Q: What does PBEsol+DMFT give for cubic Au3Mo4O12 (Im-3)?
A: The largest lasting magnetic moment of any d shell in the paramagnetic regime is 0.158 μ_B, the instantaneous d-shell moment (maximum over sites) is 1.648 μ_B and the mass enhancement factor is 1.180.

Q: What does PBEsol+DMFT give for rhombohedral Co4MnTe6 (R-3) (remark: not the ground state)?
A: The largest lasting magnetic moment of any d shell in the paramagnetic regime is 3.007 μ_B and the instantaneous d-shell moment (maximum over sites) is 3.254 μ_B.

Q: What does PBEsol+DMFT give for monoclinic TiMg8Si3S16 (Pm)?
A: The largest lasting magnetic moment of any d shell in the paramagnetic regime is 0.040 μ_B and the instantaneous d-shell moment (maximum over sites) is 1.429 μ_B.

Task: estimate the PBEsol+DMFT result for cubic barium nickel trioxide (using the SrNiO3 cell parameters).
Answer: largest lasting magnetic moment of any d shell in the paramagnetic regime 0.135 μ_B, instantaneous d-shell moment (maximum over sites) 1.240 μ_B and mass enhancement factor 1.191

Task: estimate the PBEsol+DMFT result for monoclinic Li2RuO3 (lithium ruthenate) (C2/m) (C2 atomic arrangement with 50% mixed pairs).
Answer: largest lasting magnetic moment of any d shell in the paramagnetic regime 0.801 μ_B, instantaneous d-shell moment (maximum over sites) 1.723 μ_B and mass enhancement factor 1.833

Q: What does PBEsol+DMFT give for TiSn3SSe7 (P3m1)?
A: The largest lasting magnetic moment of any d shell in the paramagnetic regime is 0.000 μ_B and the instantaneous d-shell moment (maximum over sites) is 1.438 μ_B.

Task: estimate the PBEsol+DMFT result for tetragonal Mn4MgSe2Te3 (I-4m2).
Answer: largest lasting magnetic moment of any d shell in the paramagnetic regime 4.823 μ_B and instantaneous d-shell moment (maximum over sites) 4.841 μ_B

Q: What does PBEsol+DMFT give for hexagonal AlAuNb (P6_3/mmc)?
A: The largest lasting magnetic moment of any d shell in the paramagnetic regime is 0.245 μ_B, the instantaneous d-shell moment (maximum over sites) is 1.795 μ_B and the mass enhancement factor is 1.190.

Q: What does PBEsol+DMFT give for monoclinic MnScBr5 (C2/c)?
A: The largest lasting magnetic moment of any d shell in the paramagnetic regime is 4.830 μ_B and the instantaneous d-shell moment (maximum over sites) is 4.848 μ_B.

Q: What does PBEsol+DMFT give for tetragonal MnGe2SeTe2 (I4/mmm) (remark: not the ground state)?
A: The largest lasting magnetic moment of any d shell in the paramagnetic regime is 4.835 μ_B and the instantaneous d-shell moment (maximum over sites) is 4.852 μ_B.

Q: What does PBEsol+DMFT give for hexagonal FeTi2N (P6_3/mmc) (using the Hf2FeN cell parameters)?
A: The largest lasting magnetic moment of any d shell in the paramagnetic regime is 1.528 μ_B, the instantaneous d-shell moment (maximum over sites) is 2.291 μ_B and the mass enhancement factor is 2.524.

Task: estimate the PBEsol+DMFT result for tetragonal Ga2Fe5Si (I4/mmm).
Answer: largest lasting magnetic moment of any d shell in the paramagnetic regime 2.116 μ_B and instantaneous d-shell moment (maximum over sites) 2.461 μ_B

Q: What does PBEsol+DMFT give for VCo4Ga3 (Cmcm) (at 10 GPa)?
A: The largest lasting magnetic moment of any d shell in the paramagnetic regime is 0.315 μ_B, the instantaneous d-shell moment (maximum over sites) is 1.783 μ_B and the mass enhancement factor is 1.579.

Q: What does PBEsol+DMFT give for cubic Al2Ti6C (Fm-3m)?
A: The largest lasting magnetic moment of any d shell in the paramagnetic regime is 0.272 μ_B, the instantaneous d-shell moment (maximum over sites) is 1.635 μ_B and the mass enhancement factor is 1.238.

Q: What does PBEsol+DMFT give for Mg4NiRhCo2Sb4 (I222)?
A: The largest lasting magnetic moment of any d shell in the paramagnetic regime is 0.597 μ_B, the instantaneous d-shell moment (maximum over sites) is 1.421 μ_B and the mass enhancement factor is 1.804.

Task: estimate the PBEsol+DMFT result for tetragonal Co2CrGe (P4/mmm) ((110)-plane biaxial strain: -1.6%).
Answer: largest lasting magnetic moment of any d shell in the paramagnetic regime 2.883 μ_B and instantaneous d-shell moment (maximum over sites) 3.271 μ_B